Simulation summary

rVV10 gives a neutral hafnium interstitial in ordered HfS0.25Se0.25Te1.5 (Pm, #6) (pure-element reservoirs, 24-atom supercell) a formation energy of -1.35 eV.
vdW-DF predicts that a neutral tin vacancy defect (next to 2 S and 4 Se) in ordered SnS0.5Se1.5 (Pmn2_1, #31) (pure-element reservoirs, 24-atom supercell) (remark: doubtful: it includes the strain energy of another functional's geometry) has a formation energy of 2.39 eV.
PBEsol gives a neutral zirconium-on-palladium antisite in ZrPd2 (I4/mmm, #139) (Zr-rich case, periodic cell with 27 atoms) a formation energy of 0.31 eV.
PBEsol gives a neutral gold-on-indium antisite in CaAu2In (Fm-3m, #225) (pure-element reservoirs, 32-atom supercell) a formation energy of 0.38 eV.
PBEsol predicts that a neutral carbon vacancy defect (site 2 of 2) in ordered Si3.5Ge1.5C2 (R3, #146) (pure-element reservoirs, 42-atom supercell) has a formation energy of 1.43 eV.
AM05 gives a neutral antimony vacancy defect in RbLi2SbSe4 (I-42m, #121) (pure-element reservoirs, 64-atom supercell) (remark: doubtful: it includes the strain energy of another functional's geometry) a formation energy of 2.24 eV.
r²SCAN+SOC predicts that a neutral gallium vacancy defect (site 3 of 3) in Ca2Pt3InGa4 (P-4m2, #115) (pure-element reservoirs, 30-atom supercell) (remark: doubtful: it includes the strain energy of another functional's geometry) has a formation energy of 0.73 eV.
r²SCAN predicts that a neutral phosphorus-on-indium antisite (next to 1 N) in In4NP3 (Pmm2, #25) (pure-element reservoirs, 32-atom supercell) has a formation energy of 1.79 eV.
PBEsol gives a neutral silver vacancy defect (site 5 of 7) in PtPdAg14 (Amm2, #38) (pure-element reservoirs, 32-atom supercell) a formation energy of 1.29 eV.
optB88-vdW predicts that a neutral Pt-on-Pd antisite in PtPdAgGa (P4mm) (32-atom cell, from the pure elements) (remark: doubtful: it includes the strain energy of another functional's geometry) has a formation energy of 0.09 eV.
r²SCAN predicts that a neutral sulfur-on-carbon antisite in MgSc4C2S (P-6m2, #187) (pure-element reservoirs, 32-atom supercell) has a formation energy of -2.24 eV.
r²SCAN+SOC gives a neutral gold vacancy defect in YRhAu2 (P4/mmm, #123) (pure-element reservoirs, 32-atom supercell) (remark: doubtful) a formation energy of 1.33 eV.
r²SCAN gives a neutral bromine vacancy defect in RuBr3 (P6_3/mcm, #193) (Ru-rich case, periodic cell with 24 atoms) (remark: doubtful: it includes the strain energy of another functional's geometry) a formation energy of 1.38 eV.
HSE06 gives a neutral tin-on-platinum antisite in Hf6PtSn (Pm-3, #200) (pure-element reservoirs, 32-atom supercell) (remark: doubtful: it includes the strain energy of another functional's geometry) a formation energy of 0.86 eV.
HSE06 gives a neutral Ge vacancy in SnGe4SiN8 (I-4) (28-atom cell, from the pure elements) a formation energy of 8.27 eV.
r²SCAN predicts that a neutral nitrogen-on-gallium antisite (site 2 of 3) in ordered In0.125Ga0.625Al0.25N (C222, #21) (pure-element reservoirs, 32-atom supercell) has a formation energy of 7.40 eV.